First-principles data

| crystal | case | method | remark | activation barrier (from the adsorbed state) [eV] | transition-state energy (relative to the separated reactants) [eV] | reverse barrier (from the adsorbed products) [eV] | overall barrier (largest rise from any state to a later one, desorption included) [eV] |
|---|---|---|---|---|---|---|---|
| amorphous SiO₂ (4.1 OH/nm²) | etch step (*O)3Si(OH) + HF(g) + HF(g) → (*O)3SiF + HF(g) + H2O(g) (HF replacing OH, with a second HF as the proton's relay), at one SiO₄ unit with initial-state Si–O distances of 1.59, 1.61, 1.64 and 1.65 Å, lateral cell area 1.45 nm² | ωB97M-V//r²SCAN+rVV10 with a CCSD(T) cluster correction | r2SCAN+rVV10 missed its lab check on barriers; one patch of a glass that a learned potential made; one site of one small amorphous model; the surface is metastable, as it has a lower form | 1.38 | 0.14 | 1.06 | 1.38 |